Simulation summary

According to r²SCAN on HSE06 geometries, Al on Si's site next to a vacancy of C in 4H-SiC (P63mc) (4H polytype, charge 0, spin 1/2, on the hexagonal site of C and the quasi-cubic site of Si, about Cs symmetry, nucleus: Si with 4 C at 1.88 to 1.89 Å, 3.04 Å from the atom with the most spin, mean of 2 alike) has a spin density integrated over the atom's Voronoi cell of 0.015 electrons. According to DFT-HSE06, V_Si in α-quartz silicon dioxide (P3221) (charge -3, spin 1/2, about C1 symmetry, nucleus: Si with 4 O at 1.61 to 1.64 Å, 1.61 Å from the atom with the most spin) (remark: HSE06, which gave the structure, may spread the hole too far) has a spin density integrated over the atom's Voronoi cell of 0.002 electrons, a s-orbital spin population in the atom's PAW sphere of -0.004 electrons, a local p-channel spin population (PAW-sphere projection) of -0.005 electrons and a d-orbital spin population in the atom's PAW sphere of 0.007 electrons. According to PBEsol on HSE06 geometries, the (Al_Si–H_i) defect complex in beta-trisilicon tetranitride (P63/m) (charge -1, spin 1/2, about Cs symmetry, nucleus: Si with 4 N at 1.70 to 1.75 Å, 3.0 Å from the atom with the most spin, mean of 2 alike) (remark: this charge is never the stable one) has a spin density integrated over the atom's Voronoi cell of 0.002 electrons. According to DD-PBE0 on HSE06 geometries, interstitial B in monoclinic HfO2 (P21/c) (charge -2, spin 1/2, about C1 symmetry, nucleus: Hf with 7 O at 2.12 to 2.34 Å and 1 B at 2.26 Å, 2.26 Å from the atom with the most spin) (remark: this charge is never the stable one) has a spin density integrated over the atom's Voronoi cell of 0.036 electrons. At the PBEsol on HSE06 geometries level, Ag_Si in diamond cubic elemental silicon (Fd-3m) (charge -2, spin 1/2, about C1 symmetry, nucleus: Si with 4 Si at 2.36 to 2.37 Å, 7.64 Å from the atom with the most spin) shows a spin density integrated over the atom's Voronoi cell of 0.024 electrons. At the DD-PBE0 on HSE06 geometries level, the (W_In–V_In) defect complex in indium gallium zinc oxide (InGaZnO4) (P2/m) (Ga and Zn ordered in rows, charge +1, spin 1/2, on the In site with 6 O at a mean 2.19 Å and the In site with 6 O at a mean 2.19 Å, about C1 symmetry, nucleus: W with 6 O at 1.80 to 2.17 Å, part of the defect, 5.23 Å from the atom with the most spin) shows a spin density integrated over the atom's Voronoi cell of 0.000 electrons.